chalcopyrite BeSnAs2, T/K = 300 | r2SCAN meta-GGA | frequency below which heat is carried in 100 nm grains (50%): 74 cm-1 | frequency below which heat is carried in 100 nm grains (90%): 175 cm-1